- the reaction CHNH2* → CHNH* + H* on Si-terminated C54-TiSi2(111): optB88-vdW//rev-vdW-DF2 (remark: not checked against measurements) reaction energy (each species adsorbed separately) -0.49 eV
- Nb + Pt system (two neutral atoms in free space), state: lowest found, ratio: interaction energy / unscreened nuclear repulsion energy: scalar-relativistic r²SCAN (remark: not checked against measurements) screening function (0.8 Å apart) 0.0117, screening function (0.9 Å apart) 0.00781, screening function (1 Å apart) 0.00523